DFT results

crystal  system  theory  result
an isolated pair of neutral N and S atoms  lowest electronic state found  scalar-relativistic r²SCAN  HOMO eigenvalue at an interatomic distance of 0.8 Å -3.81 eV; HOMO eigenvalue at an interatomic distance of 0.9 Å -3.59 eV; HOMO eigenvalue at an interatomic distance of 1 Å -3.66 eV; HOMO eigenvalue at an interatomic distance of 1.1 Å -3.86 eV; HOMO eigenvalue at an interatomic distance of 1.2 Å -4.16 eV; HOMO eigenvalue at an interatomic distance of 1.3 Å -4.52 eV
isolated neutral Cr–Ge atom pair  lowest electronic state found  scalar-relativistic r²SCAN  HOMO eigenvalue at an interatomic distance of 2 Å -4.51 eV; HOMO eigenvalue at an interatomic distance of 2.2 Å -4.49 eV